Ba4Sb2Te (space group Cc) by r²SCAN+rVV10 -> magnetic moment per atom 0.00 μB/atom
W₇Zr₂CsSi₁₈N₃₆ (space group P6̄m2) by DFT (r2SCAN) -> magnetic moment per atom 0.00 μB/atom
TaHfSrNaO₆ (space group P2₁) by hybrid DFT (HSE06) -> magnetic moment per atom 0.00 μB/atom
Cd2HfSiO6 (space group P21/c) by DFT (r2SCAN) -> magnetic moment per atom 0.00 μB/atom
ZnBiLaSrO₆ (space group P2₁) by DFT (r2SCAN) -> magnetic moment per atom 0.00 μB/atom
V₂Ac₃N₆ (space group I4/mmm) by DFT (r2SCAN) -> magnetic moment per atom 0.00 μB/atom
GaZn₂AgO₄ (space group I4̄2m) by hybrid DFT (HSE06) -> magnetic moment per atom 0.00 μB/atom
AlY₄LiSi₂ (space group Pmm2) by DFT (r2SCAN) -> magnetic moment per atom 0.09 μB/atom
W₂HfC₂ (space group R3̄m) by DFT (r2SCAN) -> magnetic moment per atom 0.00 μB/atom
PbIr₈Sr₃Ge₆Si₂ (space group P4mm) by DFT (r2SCAN) -> magnetic moment per atom 0.00 μB/atom
AlNbCs₄Sb₄ (space group I222) by r²SCAN+rVV10 -> magnetic moment per atom 0.00 μB/atom
inverse Heusler AlNiMn₂ by DFT (r2SCAN) -> magnetic moment per atom 0.15 μB/atom